DFT results

Task: estimate the DFT (r2SCAN) result for Ba2In15Bi2 (R-3m).
Answer: DOS(E_F) 0.44 per eV per atom

Q: What does DFT (r2SCAN) give for the Sr-Al compound Sr₇Al₁₃ (P3̄m1, #164)?
A: The DOS(E_F) is 0.43 per eV per atom.

Q: What does DFT (r2SCAN) give for LiCeSbO (P4/nmm)?
A: The DOS(E_F) is 0.58 per eV per atom.

Q: What does DFT (r2SCAN) give for Ba2Ag7In (P-4m2)?
A: The DOS(E_F) is 0.35 per eV per atom.

Task: estimate the DFT (r2SCAN) result for the Ti-Cu-Ga compound Ti₄Cu₃Ga₂ (C2/m, #12).
Answer: DOS(E_F) 0.42 per eV per atom

Task: estimate the DFT (r2SCAN) result for the Ba-Sc-Au compound BaScAu (P4/nmm, #129).
Answer: DOS(E_F) 1.20 per eV per atom

Q: What does DFT (r2SCAN) give for the V-Co-Sn compound V₁₂CoSn₃ (Pmmm, #47)?
A: The DOS(E_F) is 1.02 per eV per atom.

Q: What does DFT (r2SCAN) give for hafnium zirconium silver germanide (HfZrAg₂Ge₄) (P4mm, #99)?
A: The DOS(E_F) is 0.37 per eV per atom.

Q: What does DFT (r2SCAN) give for the Ba-Ir-Ag-In compound BaIrAgIn₂ (P4/mmm, #123)?
A: The DOS(E_F) is 0.34 per eV per atom.

Q: What does DFT (r2SCAN) give for ScZrS (P4/nmm)?
A: The DOS(E_F) is 0.79 per eV per atom.

Task: estimate the DFT (r2SCAN) result for Zr2Ni3AgAl2 (P3m1).
Answer: DOS(E_F) 0.32 per eV per atom

Q: What does DFT (r2SCAN) give for scandium iron germanide (Sc₃Fe₄Ge₄) (Immm, #71)?
A: The DOS(E_F) is 0.67 per eV per atom.

Task: estimate the DFT (r2SCAN) result for the Sc-Mn-Ni compound Sc₆MnNi₅ (Pmma, #51).
Answer: DOS(E_F) 0.64 per eV per atom

Task: estimate the DFT (r2SCAN) result for Sc5Rh4Pt (P4/mmm).
Answer: DOS(E_F) 0.41 per eV per atom

Task: estimate the DFT (r2SCAN) result for Pd3Si (C2/m).
Answer: DOS(E_F) 0.15 per eV per atom

Q: What does DFT (r2SCAN) give for CaLaPt2As2 (P-3m1)?
A: The DOS(E_F) is 0.22 per eV per atom.

Task: estimate the DFT (r2SCAN) result for RhPt5Sn2 (Pbam).
Answer: DOS(E_F) 0.53 per eV per atom

Q: What does DFT (r2SCAN) give for the Ba-Ni-In compound BaNi₂In₂ (P4/nmm, #129)?
A: The DOS(E_F) is 0.69 per eV per atom.

Task: estimate the r²SCAN+rVV10 result for La₄GeSiSe₂ (Imma, #74).
Answer: DOS(E_F) 0.15 per eV per atom

Task: estimate the r²SCAN+rVV10 result for potassium platinum chloride (KPtCl₆) (C2/c, #15).
Answer: DOS(E_F) 0.54 per eV per atom

Q: What does DFT (r2SCAN) give for barium aluminum germanide (Ba₃Al₂Ge₂) (C2/m, #12)?
A: The DOS(E_F) is 0.48 per eV per atom.

Q: What does DFT (r2SCAN) give for the Sc-Zr-Ni compound ScZr₂Ni (Cmcm, #63)?
A: The DOS(E_F) is 0.93 per eV per atom.

Q: What does DFT (r2SCAN) give for HfNi4Rh (F-43m)?
A: The DOS(E_F) is 0.83 per eV per atom.

Task: estimate the DFT (r2SCAN) result for the Hf-Zr-Pd compound HfZrPd (P4/mmm, #123).
Answer: DOS(E_F) 0.57 per eV per atom